{"formula": "Y2MoFe3", "sg": "R-3m", "case": "double counting: fixed, bands: r2scan, kelvin: 600", "xc": "r2SCAN+DMFT at 600 K with a fixed double counting, paramagnetic", "band gap of the paramagnetic state from DMFT [eV]": 0.0}
{"formula": "Fe2TiAl", "sg": "Fm-3m", "case": "double counting: fixed, bands: pbesol, kelvin: 600", "xc": "PBEsol+DMFT at 600 K with a fixed double counting, paramagnetic", "band gap of the paramagnetic state from DMFT [eV]": 0.0, "DMFT mass enhancement": 1.51, "linear specific-heat coefficient γ (DMFT, per f.u.) [mJ/(mol K²)]": 20.4, "largest long-time local moment (z component, paramagnetic DMFT) [Bohr magnetons]": 0.42, "largest unscreened (instantaneous) local moment along one axis within DMFT [Bohr magnetons]": 1.73}